r²SCAN+D3(BJ) gives GaHfInY (F-43m, cubic) a mean atomic volume of 22 Å3/atom.